{"compound": "InGaAl3As5", "space_group": "Cm", "system": "(010) surface, 6.1 Å film", "method": "DFT-PBEsol", "electron affinity [eV]": 4.96}
{"compound": "ordered AgCl0.5Br0.5(010) slab", "space_group": "Fmm2", "system": "5.9 Å film", "method": "HSEsol", "electron affinity [eV]": 3.63}